Simulation summary

Q: What does HSE06 on r2SCAN geometries give for a Zn atom (neighbours O at 1.96, 1.99, 2.08 and 2.17 Å; H at 1.68 Å; nearest metal In at 2.96 Å; 1.68 Å from the defect) at interstitial H (charge 0; as H on metal; nearest metals Zn at 1.7 Å, Zn at 2.0 Å, Zn at 2.5 Å, In at 2.6 Å and Zn at 3.0 Å) in In-Ga-Zn oxide (amorphous, 5:1:6 metal atomic ratio) (remark: a learned potential made the glass; the structure isn't a minimum in HSE06; the isotropic part lacks core polarization; this form is never the stable one in HSE06)?
A: The isotropic ⁶⁷Zn hyperfine coupling is -46.0 MHz, the principal ⁶⁷Zn hyperfine value (smallest in size) is -27.1 MHz, the principal ⁶⁷Zn hyperfine value (middle in size) is -52.4 MHz and the principal ⁶⁷Zn hyperfine value (largest in size) is -58.6 MHz.

Q: What does HSE06 on r2SCAN geometries give for a Zn atom (neighbours O at 1.87, 1.94, 1.95 and 2.06 Å; nearest metal Ga at 2.87 Å; 3.35 Å from the defect) at interstitial H (charge 0; as H on metal; nearest metals Zn at 1.8 Å, Zn at 1.8 Å, Zn at 2.5 Å, Zn at 2.6 Å and Ga at 2.8 Å) in InGaZnO4 (amorphous, low density, 5.53 g/cm³) (remark: a learned potential made the glass; the structure isn't a minimum in HSE06; the isotropic part lacks core polarization; this form is never the stable one in HSE06)?
A: The isotropic ⁶⁷Zn hyperfine coupling is -5.4 MHz, the principal ⁶⁷Zn hyperfine value (smallest in size) is -4.2 MHz, the principal ⁶⁷Zn hyperfine value (middle in size) is -6.0 MHz and the principal ⁶⁷Zn hyperfine value (largest in size) is -6.1 MHz.

Q: What does HSE06 on r2SCAN geometries give for a Zn atom (neighbours O at 1.85, 1.96 and 2.06 Å; nearest metal Zn at 2.57 Å; 1.89 Å from the defect) with the most spin in its sphere at an O vacancy (charge +1; the missing O was bonded to 1 In, 1 Ga and 2 Zn; nearest metals Zn at 1.9 Å, Zn at 1.9 Å, Ga at 2.0 Å, In at 2.4 Å and In at 3.3 Å) in In-Ga-Zn oxide (amorphous, 2:3:1 metal atomic ratio) (remark: not checked against measurements; a learned potential made the glass; the structure isn't a minimum in HSE06; the isotropic part lacks core polarization; this form is never the stable one in HSE06)?
A: The isotropic ⁶⁷Zn hyperfine coupling is 273 MHz, the principal ⁶⁷Zn hyperfine value (smallest in size) is 260 MHz, the principal ⁶⁷Zn hyperfine value (middle in size) is 263 MHz and the principal ⁶⁷Zn hyperfine value (largest in size) is 297 MHz.

Task: estimate the HSE06 on r2SCAN geometries result for a Zn atom (neighbours O at 1.95, 2.01, 2.03 and 2.15 Å; nearest metal Zn at 2.79 Å; 3.93 Å from the defect) at interstitial H (charge 0; as H on metal; nearest metals Zn at 1.7 Å, Zn at 1.7 Å, Zn at 2.4 Å, Zn at 2.7 Å and Zn at 2.8 Å) in amorphous In-Zn-O with In:Zn = 1:5 (remark: a learned potential made the glass; the isotropic part lacks core polarization; this form is never the stable one in HSE06).
Answer: isotropic ⁶⁷Zn hyperfine coupling -7.9 MHz, principal ⁶⁷Zn hyperfine value (smallest in size) -6.3 MHz, principal ⁶⁷Zn hyperfine value (middle in size) -8.2 MHz and principal ⁶⁷Zn hyperfine value (largest in size) -9.2 MHz

Task: estimate the HSE06 on r2SCAN geometries result for a Zn atom (neighbours O at 1.93, 1.95, 1.96 and 1.99 Å; nearest metal Zn at 2.99 Å; 4.02 Å from the defect) at interstitial H (charge 0; as H on metal; nearest metals Zn at 1.8 Å, Ga at 2.6 Å, Zn at 2.8 Å, In at 2.8 Å and In at 3.1 Å) in In-Ga-Zn oxide (amorphous, 4:2:3 metal atomic ratio) (remark: a learned potential made the glass; the structure isn't a minimum in HSE06; the isotropic part lacks core polarization; this form is never the stable one in HSE06).
Answer: isotropic ⁶⁷Zn hyperfine coupling 0.7 MHz, principal ⁶⁷Zn hyperfine value (smallest in size) -0.1 MHz, principal ⁶⁷Zn hyperfine value (middle in size) -0.6 MHz and principal ⁶⁷Zn hyperfine value (largest in size) 3.0 MHz

Q: What does LAK on r2SCAN geometries give for a Zn atom (neighbours O at 1.95, 1.95 and 2.14 Å; nearest metal In at 2.77 Å; 1.69 Å from the defect) with the most spin in its sphere at an O vacancy (charge +1; the missing O was bonded to 1 In, 1 Ga and 1 Zn; nearest metals Zn at 1.7 Å, Ga at 2.0 Å, In at 2.2 Å, Ga at 2.8 Å and Zn at 3.5 Å) in In-Ga-Zn oxide (amorphous, 2:1:1 metal atomic ratio) (remark: not checked against measurements; a learned potential made the glass; it may ionize in a larger cell; the isotropic part lacks core polarization; this form is never the stable one in HSE06)?
A: The isotropic ⁶⁷Zn hyperfine coupling is 487 MHz, the principal ⁶⁷Zn hyperfine value (smallest in size) is 474 MHz, the principal ⁶⁷Zn hyperfine value (middle in size) is 475 MHz and the principal ⁶⁷Zn hyperfine value (largest in size) is 511 MHz.

Task: estimate the r²SCAN result for a Zn atom (neighbours O at 1.90, 1.95 and 2.00 Å; nearest metal Zn at 2.85 Å; 2.21 Å from the defect) at an O vacancy (charge +1; the missing O was bonded to 2 Ga and 1 Zn; nearest metals Ga at 1.6 Å, Ga at 1.9 Å, Zn at 2.2 Å, Zn at 3.0 Å and Zn at 3.4 Å) in amorphous Ga-Zn-O with Ga:Zn = 1:5 (remark: not checked against measurements; a learned potential made the glass; the structure isn't a minimum in HSE06; the isotropic part lacks core polarization; this form is never the stable one in HSE06).
Answer: isotropic ⁶⁷Zn hyperfine coupling -6.0 MHz, principal ⁶⁷Zn hyperfine value (smallest in size) -2.3 MHz, principal ⁶⁷Zn hyperfine value (middle in size) -7.6 MHz and principal ⁶⁷Zn hyperfine value (largest in size) -8.2 MHz

Task: estimate the HSE06 on r2SCAN geometries result for a Zn atom (neighbours O at 1.92, 1.96 and 1.98 Å; nearest metal Zn at 2.74 Å; 1.99 Å from the defect) with the most spin in its sphere at an O vacancy (charge +1; the missing O was bonded to 4 Zn; nearest metals Zn at 2.0 Å, Zn at 2.1 Å, Zn at 2.2 Å, Zn at 3.2 Å and Zn at 3.3 Å) in amorphous In-Ga-Zn oxide (In:Ga:Zn = 1:1:4) (remark: not checked against measurements; a learned potential made the glass; the isotropic part lacks core polarization; this form is never the stable one in HSE06).
Answer: isotropic ⁶⁷Zn hyperfine coupling 239 MHz, principal ⁶⁷Zn hyperfine value (smallest in size) 228 MHz, principal ⁶⁷Zn hyperfine value (middle in size) 230 MHz and principal ⁶⁷Zn hyperfine value (largest in size) 259 MHz

Q: What does HSE06 on r2SCAN geometries give for a Zn atom (neighbours O at 2.03, 2.04, 2.11, 2.20 and 2.35 Å; H at 1.77 Å; nearest metal Zn at 2.84 Å; 1.77 Å from the defect) at an O vacancy holding one H (charge 0; as H on metal; the missing O was bonded to 1 In, 2 Ga and 1 Zn; nearest metals In at 1.8 Å, Ga at 2.0 Å, Zn at 2.2 Å, Ga at 2.5 Å and Ga at 3.5 Å) in In-Ga-Zn oxide (amorphous, 3:2:1 metal atomic ratio) (remark: not checked against measurements; a learned potential made the glass; it may ionize in a larger cell; the isotropic part lacks core polarization; this form is never the stable one in HSE06)?
A: The isotropic ⁶⁷Zn hyperfine coupling is 86.3 MHz, the principal ⁶⁷Zn hyperfine value (smallest in size) is 79.8 MHz, the principal ⁶⁷Zn hyperfine value (middle in size) is 81.0 MHz and the principal ⁶⁷Zn hyperfine value (largest in size) is 98.1 MHz.

Q: What does r²SCAN give for a Zn atom (neighbours O at 1.92, 1.94, 2.08 and 2.30 Å; nearest metal Ga at 2.79 Å; 5.45 Å from the defect) at an O vacancy holding one H (charge 0; as H on metal; the missing O was bonded to 2 Ga and 1 Zn; nearest metals Zn at 1.8 Å, Ga at 1.9 Å, Zn at 2.5 Å, Ga at 2.8 Å and Ga at 3.3 Å) in amorphous Ga-Zn-O with Ga:Zn = 1:1 (remark: not checked against measurements; a learned potential made the glass; the isotropic part lacks core polarization; this form is never the stable one in HSE06)?
A: The isotropic ⁶⁷Zn hyperfine coupling is 11.8 MHz, the principal ⁶⁷Zn hyperfine value (smallest in size) is 3.3 MHz, the principal ⁶⁷Zn hyperfine value (middle in size) is 13.4 MHz and the principal ⁶⁷Zn hyperfine value (largest in size) is 18.9 MHz.

Q: What does r²SCAN give for a Zn atom (neighbours O at 1.86, 1.91 and 1.93 Å; nearest metal Ga at 3.03 Å; 2.18 Å from the defect) at an O vacancy (charge +1; the missing O was bonded to 1 In, 2 Ga and 1 Zn; nearest metals Ga at 1.7 Å, Zn at 2.2 Å, In at 2.6 Å, Ga at 2.8 Å and Ga at 3.1 Å) in amorphous In-Ga-Zn oxide (In:Ga:Zn = 1:3:6) (remark: not checked against measurements; a learned potential made the glass; the isotropic part lacks core polarization; this form is never the stable one in HSE06)?
A: The isotropic ⁶⁷Zn hyperfine coupling is 23.4 MHz, the principal ⁶⁷Zn hyperfine value (smallest in size) is 20.0 MHz, the principal ⁶⁷Zn hyperfine value (middle in size) is 21.4 MHz and the principal ⁶⁷Zn hyperfine value (largest in size) is 28.8 MHz.

Task: estimate the HSE06 on r2SCAN geometries result for the metal with the most spin at an O vacancy (charge +1) in amorphous In-Ga-Zn oxide (In:Ga:Zn = 2:1:2) (remark: not checked against measurements; a learned potential made the glass; the isotropic part lacks core polarization; such forms are almost never the stable ones; most sites may ionize in a larger cell).
Answer: isotropic ⁶⁷Zn hyperfine coupling (mean over 5 sites where that is Zn) 329 MHz, isotropic ⁶⁷Zn hyperfine coupling (lowest of 5 sites where that is Zn) 235 MHz, isotropic ⁶⁷Zn hyperfine coupling (highest of 5 sites where that is Zn) 408 MHz and scatter (1σ) of the isotropic ⁶⁷Zn hyperfine coupling (over 5 sites where that is Zn) 75 MHz

Q: What does LAK on r2SCAN geometries give for the metal with the most spin at interstitial H (charge 0; with a neutral H atom or a hole on O) in In-Ga-Zn oxide (amorphous, 1:2:1 metal atomic ratio) (remark: a learned potential made the glass; the isotropic part lacks core polarization; such forms are almost never the stable ones; some sites aren't minima in HSE06; some sites ionize in HSE06)?
A: The isotropic ⁶⁷Zn hyperfine coupling (mean over 7 sites where that is Zn) is -30.0 MHz, the isotropic ⁶⁷Zn hyperfine coupling (lowest of 7 sites where that is Zn) is -53.0 MHz, the isotropic ⁶⁷Zn hyperfine coupling (highest of 7 sites where that is Zn) is 18.0 MHz and the scatter (1σ) of the isotropic ⁶⁷Zn hyperfine coupling (over 7 sites where that is Zn) is 25 MHz.

Task: estimate the r²SCAN result for a Zn atom (neighbours O at 1.85, 1.87 and 2.05 Å; H at 1.81 Å; nearest metal Zn at 2.91 Å; 1.81 Å from the defect) at interstitial H (charge 0; as H on metal; nearest metals Zn at 1.8 Å, Zn at 1.8 Å, Zn at 2.0 Å, Zn at 2.6 Å and Ga at 2.8 Å) in amorphous Ga-Zn-O with Ga:Zn = 1:2 (remark: a learned potential made the glass; the structure isn't a minimum in HSE06; the isotropic part lacks core polarization; this form is never the stable one in HSE06).
Answer: isotropic ⁶⁷Zn hyperfine coupling -31.6 MHz, principal ⁶⁷Zn hyperfine value (smallest in size) -20.6 MHz, principal ⁶⁷Zn hyperfine value (middle in size) -30.7 MHz and principal ⁶⁷Zn hyperfine value (largest in size) -43.4 MHz

Task: estimate the LAK on r2SCAN geometries result for a Zn atom (neighbours O at 1.91, 1.95, 1.97 and 2.07 Å; nearest metal Ga at 2.98 Å; 3.6 Å from the defect) at an O vacancy holding one H (charge 0; as H on metal; the missing O was bonded to 2 Ga and 1 Zn; nearest metals Zn at 1.6 Å, Ga at 1.9 Å, Ga at 2.2 Å, Zn at 3.3 Å and Zn at 3.6 Å) in amorphous Ga-Zn-O with Ga:Zn = 2:1 (remark: not checked against measurements; a learned potential made the glass; the isotropic part lacks core polarization; this form is never the stable one in HSE06).
Answer: isotropic ⁶⁷Zn hyperfine coupling -10.6 MHz, principal ⁶⁷Zn hyperfine value (smallest in size) -9.9 MHz, principal ⁶⁷Zn hyperfine value (middle in size) -10.7 MHz and principal ⁶⁷Zn hyperfine value (largest in size) -11.1 MHz

Task: estimate the HSE06 on r2SCAN geometries result for a Zn atom (neighbours O at 1.88, 1.90 and 1.99 Å; nearest metal Zn at 2.75 Å; 2.03 Å from the defect) at an O vacancy (charge +1; the missing O was bonded to 2 In and 2 Zn; nearest metals In at 2.0 Å, Zn at 2.0 Å, In at 2.5 Å, Zn at 2.6 Å and Zn at 3.5 Å) in amorphous In-Ga-Zn oxide (In:Ga:Zn = 1:1:2) (remark: not checked against measurements; a learned potential made the glass; the isotropic part lacks core polarization; this form is never the stable one in HSE06).
Answer: isotropic ⁶⁷Zn hyperfine coupling -8.2 MHz, principal ⁶⁷Zn hyperfine value (smallest in size) 0.3 MHz, principal ⁶⁷Zn hyperfine value (middle in size) -10.1 MHz and principal ⁶⁷Zn hyperfine value (largest in size) -14.8 MHz